Computed values

Formula	Space group	System	Theory	Remark	Result
NbMo$_{5}$Pt$_{2}$	P$\bar{4}$m2	-	r2SCAN	-	heat of formation -0.17 eV/atom
WNi$_{2}$	-	(110)-cut slab, about 11 Å thick ({111} on the underlying cubic axes), with Fe for the outermost Ni	PBEsol	-	density of states within about 0.2 eV of the Fermi energy 0.888 states/eV per atom; DOS spin polarization near E$_{F}$ -13.48 %; largest atomic spin magnetic moment 1.817 μ_B
HfFeNi$_{4}$	R3m	-	r2SCAN	-	Hill-averaged Poisson ratio 0.294; v$_{L}$ (polycrystal) 5.480 km s⁻¹; transverse sound velocity v$_{t}$ of the polycrystalline aggregate 2.958 km s⁻¹; Debye temperature (elastic) 424.5 K
ScNiGa2	Cmcm	(001) surface, 12.8 Å film	PBEsol	-	density of states within about 0.2 eV of the Fermi energy 0.552 states/eV per atom
Zr$_{4}$Sb$_{2}$AsP	P$\bar{3}$m1	(11$\bar{2}$0) surface plane, 9.6 Å film	HSEsol	-	density of states within about 0.2 eV of the Fermi energy 0.345 states/eV per atom
Sb$_{2}$OS$_{2}$	Cmc2$_{1}$	(100) surface plane, 5.8 Å film	r2SCAN	doubtful: the cells may differ in a second way, such as a distortion that only some of them made, so their differences needn't come from the stated change	E$_{vac}$ − E$_{CBM}$ 4.41 eV
Ba2CaFeO6	Fm-3m	-	PBEsol	-	cell length a 8.163 angstrom; ρ 5.698 g/cm^3; mean nearest-neighbour (NN) spacing 2.089 angstrom; shortest interatomic distance 1.837 angstrom
Ba$_{2}$Zn$_{4}$Ga$_{3}$Ge	C222	neutral gallium-on-zinc antisite (site 1 of 3), 30-atom cell	HSE06	-	density of states within about 0.4 eV of the Fermi energy 0.344 states/eV per atom
CeMo6S8	R-3	Cr substituting for Mo, 1 in 12	r2SCAN-L	doubtful: it includes the strain energy of another functional's geometry	substitution energy 0.42 eV
Pd12AgSn3	P4/mmm	neutral Pd vacancy (site 5 of 5), 32-atom cell, from the pure elements	PET-OMat-S (machine-learned potential)	-	defect formation energy 1.08 eV
ilmenite-type ZnSnO$_{3}$	R$\bar{3}$	sodium substituting for zinc, 1 in 8	r2SCAN	-	net spin magnetization integrated over the cell 1 μ_B; largest atomic spin magnetic moment 0.049 μ_B
CoNiCu4	P3m1	(11-20) surface, 3.7 Å film	r2SCAN	-	density of states within about 0.2 eV of the Fermi energy 0.489 states/eV per atom; DOS spin polarization near E$_{F}$ -35.98 %; largest atomic spin magnetic moment 2.051 μ_B
Sc$_{2}$InGaO$_{6}$	R3	neutral vacancy on the scandium sublattice (site 2 of 2), 40-atom cell, from the pure elements	PET-OMat-S+D3(BJ) (machine-learned potential)	-	defect formation energy 13.46 eV
AuBi	P6$_{3}$/mmc	-	HSE06	-	density of states within about 0.4 eV of the Fermi energy 0.336 states/eV per atom
SrMgPd	-	(100) film, about 8 Å thick, with Si for the outermost Pd	HSE06	-	density of states within about 0.2 eV of the Fermi energy 0.430 states/eV per atom
Mg$_{2}$ZnGa$_{9}$	P4/mmm	neutral vacancy on the magnesium sublattice, 24-atom cell	HISS	-	density of states within about 0.4 eV of the Fermi energy 0.300 states/eV per atom